As2Te2Se (P21/c), temperature: 600, bands: hse06, carriers: electrons, doping: 19
functional: AMSET without the carriers' screening of phonons (r2SCAN's bands fitted to HSE06's, with spin-orbit coupling)
electron mobility μe at 600 K along the second-highest-mobility axis (AMSET): 36 cm2/V·s
Fröhlich scattering fraction for electrons in the impurity-free crystal at 600 K: 92 %
polar optical phonon scattering rate of electrons in the pure crystal at 600 K: 67.5 per ps
AMSET-calculated mobility at 600 K for an electron concentration of 10¹⁹ cm⁻³: 39 cm2/V·s
AMSET n-type conductivity at 600 K for n = 10¹⁹ cm⁻³: 63 S/cm
S (AMSET, ne = 10¹⁹ cm⁻³, T = 600 K): -387 uV/K

orthorhombic Sb2Te3 (Pnma, no. 62), temperature: 600, carriers: electrons, doping: 19
functional: DFT (r2SCAN)
electron mobility μe at 600 K along the second-highest-mobility axis (AMSET): 58 cm2/V·s
Fröhlich scattering fraction for electrons in the impurity-free crystal at 600 K: 91 %
polar optical phonon scattering rate of electrons in the pure crystal at 600 K: 75.6 per ps
AMSET-calculated mobility at 600 K for an electron concentration of 10¹⁹ cm⁻³: 59 cm2/V·s
AMSET n-type conductivity at 600 K for n = 10¹⁹ cm⁻³: 97 S/cm
deformation potential Ξ of the conduction band: 2.3 eV